compound	space group	case	expt.	theory	remark	result
InGaSSe	No. 187	-	-	MACE-MPA-0+D3(BJ) (machine-learned potential)	-	formation energy -0.56 eV per atom
ZnHgS2 (zinc mercury sulfide)	No. 115	uniaxial [100] strain of +1.5%	-	PBEsol	-	calculated smallest direct gap 0.426 eV
Pt (platinum)	-	-	C11 = 347 GPa (cubic, single crystal, 298 K), C12 = 250.7 GPa (single crystal, 300 K), C44 = 76 GPa (fcc)	GFN1-xTB (tight binding)	-	elastic constant C11 196.6 GPa; elastic constant C12 192.0 GPa; elastic constant C44 -23.37 GPa
WSSe	P-6m2	+2% biaxial strain in the (0001) plane	-	GFN1-xTB (tight binding)	-	mean electron effective mass 0.54 electron masses
SrCaTiSnO6	No. 47	-	-	PW91	-	calculated smallest direct gap 2.942 eV
CdTi4P4S	No. 139	-	-	MACE-MPA-0 (machine-learned potential)	without LO-TO splitting	highest zone-center phonon frequency 338 cm⁻¹
Co2PAs	No. 26	-3.6% equibiaxial strain in (001)	-	PBE	-	density of states within about 0.2 eV of the Fermi level 0.454 states/eV per atom
intermetallic Ag5CuBi2	No. 25	keeping the Ag5CuSn2 lattice	-	PBE	-	density of states within about 0.2 eV of the Fermi level 0.270 states/eV per atom
TaNb5N6 (tantalum niobium nitride)	No. 44	uniaxial [001] strain of -2%	-	SevenNet-0 (machine-learned potential)	-	energy relative to the unstrained cell 5.084 meV/atom; uniaxial stress, positive in tension -7.378 GPa
intermetallic TiCu	No. 187	(0001) biaxial strain, ε_∥ = -2.4%, ε_⊥ = 0	-	LDA	doubtful	energy relative to the unstrained cell 15.41 meV/atom; mean in-plane stress, positive in tension -8.341 GPa
In2Al2N3P	No. 25	uniaxial [100] strain of +1.5%	-	PBE+D4	-	density of states within about 0.2 eV of the Fermi level 0.069 states/eV per atom
LaScO3	P3m1	-	-	r²SCAN	-	mean electron effective mass 1.03 electron masses
MoFe2B4 (molybdenum iron boride)	No. 71	uniaxial [001] strain of +0.75%	-	MACE-MPA-0 (machine-learned potential)	-	energy relative to the unstrained cell 0.668 meV/atom; uniaxial stress, positive in tension 3.449 GPa
1T-RhTe2	P-3m1	-	-	MACE-MPA-0 (machine-learned potential)	doubtful: it includes the strain energy of another functional's geometry	formation energy -0.41 eV per atom
MgSiO3	C2/m	-	MgSiO3 (enstatite, Pbca): formation enthalpy = -1548.9 kJ/mol, or -3.2107 eV/atom (298 K)	r²SCAN+D3(BJ)	doubtful: it includes the strain energy of another functional's geometry	formation energy -3.11 eV per atom
gamma′-Fe4N	Pm-3m	no spin	-	PW91	doubtful: it includes the strain energy of another functional's geometry	energy relative to the ferromagnetic start 305.9 meV per Fe atom